{"compound": "ordered MgSe₀.₅S₀.₅", "space_group": "#123", "system": "bands: hse06, direction: slowest, kelvin: 600, field: 100, length: 50", "method": "ensemble Monte Carlo (on r2SCAN's valleys corrected by HSE06)", "remark": "still rising where the simulation ends", "maximum drift velocity of electrons at 600 K, in the slowest direction [10⁷ cm/s]": 1.22}